First-principles data

We ran HSE06+D3(BJ) on a nanosheet of NbMo₃S₈ in Cm (1-layer slab) and found that its computed band gap is 0.00 eV.
When the (010) surface of Ga2AlNAs2 in Cm (3.7 Å film) is calculated with HISS, the computed band gap is 3.22 eV.
When the (100) surface of Hg₃ZnSe₄ in I4̄2m (thickness t = 6.0 Å) is calculated with HSE06 hybrid DFT, the computed band gap is 2.00 eV.
When the (112̄0) surface of CsClF₆ in R3̄m (thickness t = 5.7 Å) is calculated with HSE06 hybrid DFT, the computed band gap is 4.53 eV.
When the (101̄1) surface of Nb₆Cr₇ in R3̄m (thickness t = 12.5 Å) is calculated with DFT (PBEsol), the computed band gap is 0.00 eV.
When a film, in (001) orientation, of YbPdZn (thickness of about 8 Å, with substitution of the outermost Yb by Y) is calculated with HSE06 hybrid DFT, the computed band gap is 0.00 eV.
We ran DFT (PBEsol) on YNiP₂ in I4̄m2 and found that its computed band gap is 0.00 eV.
When K₄LiAg₃Ti₂S₈ in P1 is calculated with HSE06 hybrid DFT, the computed band gap is 1.15 eV.